AlH(CH3)2 adsorbed on Al/Co-terminated CoAl(110) precovered with 3.3 CH2CHCH2 per nm², 0.91 nm² cell / rev-vdW-DF2 / nearest-neighbour Al_ads–Co_surf distance: 2.48 angstrom / minimum Al(ads)-Al(surf) bond distance: 2.89 angstrom / nearest-neighbour H_ads–Co_surf distance: 1.54 angstrom / r_max(Al–C), adsorbate-internal bonds: 2.01 angstrom / internal Al-H bond length of the adsorbate: 1.90 angstrom